First-principles data

Task: estimate the r2SCAN result for VGeSb in No. 129.
Answer: partial DOS of V 3d states at E_F per eV and V atom 0.68, partial DOS of Ge 4s states at E_F per eV and Ge atom 0.003, partial DOS of Ge 4p states at E_F per eV and Ge atom 0.027, partial DOS of Sb 5s states at E_F per eV and Sb atom 0.001 and partial DOS of Sb 5p states at E_F per eV and Sb atom 0.046

Q: What does r2SCAN give for La2SrBa in No. 99?
A: The total magnetic moment per atom is 0.03 μB per atom.

Task: estimate the r2SCAN result for Mg9SrBa2 in No. 166.
Answer: imaginary dielectric function ε_2 (interband only) at 0.5 eV 116, imaginary dielectric function ε_2 (interband only) at 0.75 eV 60, imaginary dielectric function ε_2 (interband only) at 1 eV 32, imaginary dielectric function ε_2 (interband only) at 1.25 eV 18, imaginary dielectric function ε_2 (interband only) at 1.5 eV 13 and imaginary dielectric function ε_2 (interband only) at 2 eV 12

Task: estimate the r2SCAN+U shifted to the HSE06 gap result for SrFe3P3O12 in No. 74.
Answer: calculated excess of the optical onset over the energy gap 0.93 eV, threshold energy for direct absorption of 10 per micrometer 2.79 eV, α at 589 nm (direct transitions only) 0.00 per μm and maximum theoretical PV efficiency for a 0.5-micrometer-thick absorber (direct absorption only) 10.2 %

Task: estimate the r2SCAN result for Pt3Rh3W2 in No. 6.
Answer: imaginary dielectric function ε_2 (interband only) at 0.5 eV 83, imaginary dielectric function ε_2 (interband only) at 0.75 eV 52, imaginary dielectric function ε_2 (interband only) at 1 eV 44, imaginary dielectric function ε_2 (interband only) at 1.25 eV 37, imaginary dielectric function ε_2 (interband only) at 1.5 eV 39 and imaginary dielectric function ε_2 (interband only) at 2 eV 38

Task: estimate the r2SCAN result for Hf2ZrRh3 in P-3m1.
Answer: formation energy per atom -0.85 eV per atom

Q: What does r2SCAN+U+rVV10 give for TiInCs2Cl6 in No. 71?
A: The atomic volume is 31.2 A^3/atom.

Task: estimate the r2SCAN+rVV10 result for CuCs4Sb2Cl12 layered double perovskite.
Answer: m_e*[010] 0.67 mₑ, effective mass of electrons at an angle of 8° to [101] 2.0 mₑ and effective mass of electrons at an angle of 8° to [10−1] 11 mₑ

Q: What does r2SCAN give for Cu3PtTi8 in No. 123?
A: The product of resistivity and electron mean free path along the least favourable axis is 55.5 ×10⁻¹⁶ Ω m².

Task: estimate the r2SCAN result for CoFe3 in No. 139.
Answer: average interband contribution to Im(ε) in the 800–2500 nm range 26

Task: estimate the r2SCAN result for Zn4AuAg5 in No. 12.
Answer: Zn–Zn nearest-neighbor distance 2.58 Å, closest Ag–Zn contact distance 2.60 Å and closest Au–Zn contact distance 2.60 Å

Task: estimate the r2SCAN result for Hf3Au4Sn4 in I-42m.
Answer: closest Hf–Au contact distance 2.71 Å and closest Au–Sn contact distance 2.74 Å